Simulation summary

Within r2SCAN+U, Li₁₁Co₂O₈ (space group No. 25) is found to have a net spin moment of 0.00 Bohr magnetons per atom.

(O2)PtF6 (space group R-3) was studied in r2SCAN+rVV10, where its net spin moment equals 0.00 Bohr magnetons per atom.